DFT results

* tetragonal PbTiO₃, cobalt interstitial defect: DD-RSH-CAM (remark: a lower state may be missing; a further charge may be stable; this method missed its lab check) minimum stable charge state -1 e
* rhombohedral Bi2Se3 [R-3m], interstitial Pt: DD-RSH-CAM (remark: a lower state may be missing; a further charge may be stable; this method missed its lab check) minimum stable charge state 0.00 e
* ordered Ga₀.₂₅Al₀.₇₅P [P4̄3m], aluminum-site barium, alloy with an ordered atomic arrangement: HSE (remark: a lower state may be missing; a further charge may be stable; not checked against measurements) minimum stable charge state -1 e
* α-quartz GeO₂ [P3₁21], germanium-site gold: r2SCAN with HSE06 band edges (remark: a further charge may be stable) minimum stable charge state -3 e
* Ga1 P1, gallium-site iridium: HSE minimum stable charge state -2 e